DFT results

1. HfNCl [R-3m]: r2SCAN+rVV10 D<sub>calc</sub> 7.46 g/cm^3, signed distance to the hull of all other phases (positive above) -159 meV per atom, E<sub>coh</sub> 6.46 eV/atom
2. LiMgZr [P-3m1]: DFT (r2SCAN) D<sub>calc</sub> 2.98 g/cm^3, signed distance to the hull of all other phases (positive above) 72 meV per atom, E<sub>coh</sub> 2.96 eV/atom, D(E<sub>F</sub>) 0.74 per eV per atom
3. TaCuAl2 [P4/mmm]: DFT (r2SCAN) D<sub>calc</sub> 8.44 g/cm^3, E<sub>coh</sub> 5.05 eV/atom, D(E<sub>F</sub>) 0.244 per eV per atom
4. hafnium niobium silicide (HfNbSi) [I4/mmm]: DFT (r2SCAN) D<sub>calc</sub> 9.36 g/cm^3, E<sub>coh</sub> 6.56 eV/atom, D(E<sub>F</sub>) 0.454 per eV per atom
5. Hg-In-Bi compound Hg<sub>2</sub>InBi<sub>5</sub> [Cm]: r2SCAN+rVV10 D<sub>calc</sub> 10.77 g/cm^3, signed distance to the hull of all other phases (positive above) 106 meV per atom, E<sub>coh</sub> 2.01 eV/atom, D(E<sub>F</sub>) 0.37 per eV per atom
6. Ti3V [Immm], no spin: DFT (r2SCAN) D<sub>calc</sub> 4.99 g/cm^3, E<sub>coh</sub> 4.55 eV/atom, D(E<sub>F</sub>) 2.009 per eV per atom
7. Sc-Ir compound Sc<sub>20</sub>Ir<sub>11</sub> [Amm2], no spin: DFT (r2SCAN) D<sub>calc</sub> 8.20 g/cm^3, E<sub>coh</sub> 5.96 eV/atom, D(E<sub>F</sub>) 0.754 per eV per atom
8. sodium yttrium osmium hydride (NaYOsH<sub>6</sub>) [F-43m]: DFT (r2SCAN) D<sub>calc</sub> 5.89 g/cm^3, signed distance to the hull of all other phases (positive above) -108 meV per atom, E<sub>coh</sub> 3.63 eV/atom
9. Y-Sn compound Y<sub>3</sub>Sn<sub>4</sub> [Cmcm]: DFT (r2SCAN) D<sub>calc</sub> 6.41 g/cm^3, signed distance to the hull of all other phases (positive above) 13 meV per atom, E<sub>coh</sub> 4.38 eV/atom, D(E<sub>F</sub>) 0.32 per eV per atom
10. calcium aluminum nitride (Ca<sub>3</sub>Al<sub>3</sub>N<sub>5</sub>) [P-1]: DFT (r2SCAN) D<sub>calc</sub> 3.10 g/cm^3, signed distance to the hull of all other phases (positive above) -6 meV per atom, E<sub>coh</sub> 5.12 eV/atom
11. Ti11HgB24 [R-3m]: DFT (r2SCAN) D<sub>calc</sub> 5.19 g/cm^3, signed distance to the hull of all other phases (positive above) 149 meV per atom, E<sub>coh</sub> 6.44 eV/atom, D(E<sub>F</sub>) 0.11 per eV per atom
12. titanium antimonide (Ti<sub>5</sub>Sb<sub>3</sub>) [P6<sub>3</sub>/mcm]: DFT (r2SCAN) D<sub>calc</sub> 6.61 g/cm^3, signed distance to the hull of all other phases (positive above) 18 meV per atom, E<sub>coh</sub> 4.43 eV/atom, D(E<sub>F</sub>) 0.69 per eV per atom
13. copper niobium oxide (CuNb<sub>3</sub>O<sub>8</sub>) [P2<sub>1</sub>/c]: DFT (r2SCAN) D<sub>calc</sub> 5.63 g/cm^3, signed distance to the hull of all other phases (positive above) 18 meV per atom, E<sub>coh</sub> 6.40 eV/atom
14. Heusler Pd<sub>2</sub>HfSn: DFT (r2SCAN) D<sub>calc</sub> 12.03 g/cm^3, signed distance to the hull of all other phases (positive above) 59 meV per atom, E<sub>coh</sub> 5.17 eV/atom, D(E<sub>F</sub>) 0.38 per eV per atom
15. monoclinic RbTaO<sub>3</sub>: DFT (r2SCAN) D<sub>calc</sub> 6.27 g/cm^3, signed distance to the hull of all other phases (positive above) -14 meV per atom, E<sub>coh</sub> 6.30 eV/atom
16. LiRhAl2 [Fm-3m]: DFT (r2SCAN) D<sub>calc</sub> 5.05 g/cm^3, signed distance to the hull of all other phases (positive above) -30 meV per atom, E<sub>coh</sub> 4.29 eV/atom, D(E<sub>F</sub>) 0.35 per eV per atom
17. Zr2ZnGa2 [P4/mbm]: DFT (r2SCAN) D<sub>calc</sub> 7.10 g/cm^3, signed distance to the hull of all other phases (positive above) 56 meV per atom, E<sub>coh</sub> 4.28 eV/atom, D(E<sub>F</sub>) 0.42 per eV per atom
18. Zr4PbC2 [Cmcm]: r2SCAN+rVV10 D<sub>calc</sub> 8.09 g/cm^3, signed distance to the hull of all other phases (positive above) 88 meV per atom, E<sub>coh</sub> 6.79 eV/atom, D(E<sub>F</sub>) 0.38 per eV per atom
19. MnP-type PdSi [Pnma]: DFT (PBEsol) D<sub>calc</sub> 7.69 g/cm^3, signed distance to the hull of all other phases (positive above) -54 meV per atom, D(E<sub>F</sub>) 0.25 per eV per atom [observed: density = 7.69 g/cm³]
20. Fe2VSi [Fm-3m]: DFT (r2SCAN) D<sub>calc</sub> 7.10 g/cm^3, signed distance to the hull of all other phases (positive above) -20 meV per atom, E<sub>coh</sub> 5.03 eV/atom, D(E<sub>F</sub>) 0.36 per eV per atom
21. Ca4GaSn3 [Pmm2]: DFT (PBEsol) D<sub>calc</sub> 4.28 g/cm^3, signed distance to the hull of all other phases (positive above) 15 meV per atom, D(E<sub>F</sub>) 0.32 per eV per atom
22. ReOs [P-6m2]: DFT (r2SCAN) D<sub>calc</sub> 21.84 g/cm^3, signed distance to the hull of all other phases (positive above) 12 meV per atom, E<sub>coh</sub> 7.80 eV/atom, D(E<sub>F</sub>) 0.61 per eV per atom
23. lithium scandium oxide (Li<sub>5</sub>ScO<sub>4</sub>) [P2/m]: DFT (r2SCAN) D<sub>calc</sub> 2.73 g/cm^3, signed distance to the hull of all other phases (positive above) 27 meV per atom, E<sub>coh</sub> 4.79 eV/atom
24. Pd<sub>8</sub>Ge<sub>2</sub>As [C2/m]: DFT (r2SCAN) D<sub>calc</sub> 10.63 g/cm^3, signed distance to the hull of all other phases (positive above) 5 meV per atom, E<sub>coh</sub> 4.38 eV/atom, D(E<sub>F</sub>) 0.32 per eV per atom
25. Zr-Pt compound Zr<sub>2</sub>Pt [I4/mcm]: DFT (r2SCAN) D<sub>calc</sub> 10.29 g/cm^3, signed distance to the hull of all other phases (positive above) -3 meV per atom, E<sub>coh</sub> 6.51 eV/atom, D(E<sub>F</sub>) 0.99 per eV per atom
26. Mn-Co compound Mn<sub>3</sub>Co [Immm]: DFT (r2SCAN) D<sub>calc</sub> 7.18 g/cm^3, signed distance to the hull of all other phases (positive above) 46 meV per atom, E<sub>coh</sub> 3.73 eV/atom, D(E<sub>F</sub>) 0.49 per eV per atom
27. calcium manganese oxide (Ca<sub>2</sub>MnO<sub>4</sub>) [I4/mmm]: DFT (r2SCAN) D<sub>calc</sub> 4.12 g/cm^3, signed distance to the hull of all other phases (positive above) 6 meV per atom, E<sub>coh</sub> 5.49 eV/atom [observed: density = 4.067 g/cm³ (K2NiF4 type, powder, 298 K, from measured lattice constants, X-ray density)]
28. ZnGeTeO<sub>6</sub> [P312]: DFT (r2SCAN) D<sub>calc</sub> 6.19 g/cm^3, signed distance to the hull of all other phases (positive above) 5 meV per atom, E<sub>coh</sub> 4.16 eV/atom
29. spinel CdIn2Se4 [Fd-3m]: r2SCAN+rVV10 D<sub>calc</sub> 5.92 g/cm^3, signed distance to the hull of all other phases (positive above) -21 meV per atom, E<sub>coh</sub> 3.20 eV/atom [observed: CdIn2Se4 (P-42m): density = 5.54 g/cm³ (direct experimental density, not x-ray)]
30. indium selenide (InSe) [Pnnm]: r2SCAN+rVV10 D<sub>calc</sub> 6.12 g/cm^3, signed distance to the hull of all other phases (positive above) 16 meV per atom, E<sub>coh</sub> 3.31 eV/atom [observed: InSe (rhombohedral, R3m): density = 5.59 g/cm³]
31. Ca<sub>7</sub>Ce<sub>8</sub>Re<sub>8</sub>GaH<sub>48</sub> [Imm2]: r2SCAN+U D<sub>calc</sub> 6.28 g/cm^3
32. lutetium molybdenum oxide (Lu<sub>2</sub>Mo<sub>4</sub>O<sub>15</sub>) [P-1]: r2SCAN+U D<sub>calc</sub> 5.35 g/cm^3, signed distance to the hull of all other phases (positive above) 11 meV per atom